DFT results

MACE-MPA-0 (machine-learned potential) predicts that Ni4GeSi3 (Pm) (-0.8% biaxial strain in the (001) plane) has a volume of 12.4 Å³ per atom.
PET-MAD-S 1.6+D3(BJ) (machine-learned potential) predicts that TiSnSe4 (P3m1) ((0001) in-plane biaxial strain of +1%) has a volume of 24.6 Å³ per atom.
PBE+D3(BJ) predicts that HgBi2TiO6 (P4mm) (4 GPa) has a volume of 14.5 Å³ per atom.
Experiment gives unstrained CdTe (zincblende, F-43m) an electron mass of 0.1 m_e. DFT (PBEsol) predicts that wurtzite CdTe (P63mc) (-1% uniaxial strain along [1-100]) has an average electron effective mass of 0.06 mₑ.
HSE06@PBE predicts that Bi5SbSe4Te5 (Cm) (+2.4% (001) biaxial strain, out-of-plane dimension fixed) has a theoretical minimum direct energy gap of 0.322 eV.
PET-MAD-S 1.6 (machine-learned potential) predicts that Pb4S3Se (R-3m) has a volume of 27.4 Å³ per atom.
GLLB-SC predicts that ordered Hf0.5Zr0.5SiO4 (Amm2) (3 GPa) has a hole eff. mass (directional harmonic avg.) of 1.644 mₑ.
LAK gives hexagonal close-packed Zn a density of states within about 0.2 eV of the Fermi energy of 0.207 states/eV per atom and a mean Fermi velocity ⟨vF⟩ of 13.27 10⁵ m/s.
DFT (PBE) gives LiMgAs (F-43m) (remark: without LO-TO splitting) a highest-frequency Γ mode without LO–TO splitting of 312 1/cm.
DFT (PBEsol) predicts that ordered Hf0.25Zr0.75O2 (Amm2) ((001) in-plane biaxial strain of -3%) has a longest O–neighbour distance in the first coordination sphere of 2.634 Å and a relative change in the (001) interplanar spacing of 1.549 %.
DFT (PBEsol) gives In6N5P (P3m1) an a of 3.612 Å, a lattice constant c of 17.91 Å, a crystallographic density Dx of 6.484 g/cm³ and a mean nearest-neighbour distance of 2.189 Å.
DFT (PBE) gives BiScO3 (R3c) (at 2.5 GPa) an a of 5.749 Å, a lattice constant c of 14.42 Å, a crystallographic density Dx of 7.289 g/cm³, a mean nearest-neighbour distance of 2.118 Å and a mean bond length between the Sc site and its 6 nearest neighbours of 2.130 Å.
DFT (r2SCAN) gives MnFe3B4 (Pm) (+2% (001) biaxial strain, out-of-plane dimension fixed) a density of states within about 0.2 eV of the Fermi energy of 0.515 states/eV per atom, a spin polarization near EF of -17.95 % and a largest atomic spin magnetic moment of 2.505 μB.
MACE-MPA-0 (machine-learned potential) gives Zr4HfCN4 (R3m) a volume of 12.3 Å³ per atom.
PBE0@PBE gives K3TaO8 (I-42m) (+1.6% (001) biaxial strain, out-of-plane dimension fixed) a theoretical minimum direct energy gap of 6.439 eV.
DFT (PBEsol) gives ordered Ga0.125Al0.875N (P3m1) a crystallographic density Dx of 3.638 g/cm³, a mean nearest-neighbour distance of 1.897 Å, an a of 3.122 Å, a lattice constant c of 20.05 Å and a mean bond length between the Ga site and its 4 nearest neighbours of 1.932 Å.
Experiment gives ZnS (P63mc) a band gap of 3.84 eV (6H). MS2 gives 6H-ZnS a theoretical minimum direct energy gap of 2.612 eV.
rev-vdW-DF2 gives AsTe (Fm-3m) (-0.5% biaxial strain in the (001) plane) a minimum optical phonon frequency ω_min at the Γ point (imaginary modes negative) of 135.4 1/cm.
PET-OMat-S (machine-learned potential) predicts that Hf6CN5 (P-3m1) (-0.5% uniaxial strain along [1-100]) has an energy relative to the unstrained structure of 0.301 meV/atom and an axial stress under uniaxial loading (tensile positive) of -1.665 GPa.
MACE-MPA-0 (machine-learned potential) gives TaAsO (C2/m) a formation enthalpy of -1.27 eV per atom.
DFT (LDA) predicts that Ru3Co3Al2 (P-6m2) has a density of states within about 0.2 eV of the Fermi energy of 1.474 states/eV per atom, a spin polarization near EF of -5.12 % and a largest atomic spin magnetic moment of 0.594 μB.
DFT (r2SCAN) predicts that BaPbTi2O6 (Pmm2) ((100) in-plane biaxial strain of +1.5%) (remark: doubtful: it relaxed to a cell whose proportions differ from the given one's by over 8%) has a volume of 13.2 Å³ per atom.
MACE-MPA-0 (machine-learned potential) predicts that PbRuO4 (Cmmm) (4 GPa) has a volume of 12.7 Å³ per atom.
DFT (r2SCAN) predicts that B3SbP4 (P-4m2) has a density of states within about 0.2 eV of the Fermi energy of 0.177 states/eV per atom.
MEAM (force field) gives MoPt2 (Immm) ((001) in-plane biaxial strain of +2.4%) an energy relative to the unstrained structure of 21.34 meV/atom and an average in-plane stress (tensile positive) of 9.310 GPa.
DFT (PBEsol) gives Rb2PdBr4 (P4/mmm) a static εr of 5.3.
GW (G0W0 from PBE) predicts that Mg3PAs (Cmme) ((100) in-plane biaxial strain of -3%) has a theoretical E_gap of 1.29 eV.
DFT (r2SCAN) gives ZrTi4V2N7 (R3m) (remark: doubtful: it includes the strain energy of another functional's geometry) a formation enthalpy of -1.68 eV per atom.
DFT (PBE) gives ordered Mg0.5Zn0.5SnO3 (R3) ((0001) in-plane biaxial strain of +1%) an energy relative to the unstrained structure of 2.274 meV/atom and an average in-plane stress (tensile positive) of 3.295 GPa.
rev-vdW-DF2 gives SnGeO2 (Cmc21) an average electron effective mass of 0.44 mₑ.
WC predicts that L12 PdAu3 (Pm-3m) (remark: doubtful) has a mean Fermi velocity ⟨vF⟩ of 9.122 10⁵ m/s.
DFT (r2SCAN) predicts that Ba2GaSbO6 (P4/mmm) has a K0 of 147 GPa.